Calculated properties

Task: estimate the r2SCAN meta-GGA result for triclinic CaNbVO6 in P-1, triclinic (P-1 configuration, 33% heteroatomic pairs).
Answer: mean atomic volume 13 Å³ per atom

Q: What does DFT-LDA give for triclinic C8H20Cu2I2N4S4 in P-1, triclinic?
A: The theoretical minimum direct band gap is 1.969 eV.

Task: estimate the MS2 result for Pd3Se4 in Fd-3m (on the lattice of Mn3Se4).
Answer: mean density of states in a window of roughly ±0.4 eV centred on EF 0.506 states/eV per atom

Task: estimate the r2SCAN meta-GGA result for rhombohedral VB3 in R-3m, rhombohedral (-1.6% uniaxial strain parallel to [1-100]).
Answer: mean atomic volume 8 Å³ per atom

Task: estimate the r2SCAN meta-GGA result for tetragonal CsKOsO4 in I-4, tetragonal.
Answer: compression modulus 16 GPa

Task: estimate the r2SCAN meta-GGA result for tetragonal AgCuAlInSe4 in I-4, tetragonal.
Answer: mean atomic volume 25 Å³ per atom

Q: What does GGA-PBEsol give for cubic NbCoNiAl in F-43m, cubic?
A: The mean atomic volume is 13 Å³ per atom.

Q: What does GGA-PBEsol give for tetragonal UMn2Sn2 in I4/mmm, tetragonal (remark: not the ground state)?
A: The E_form is 0.3 eV/atom.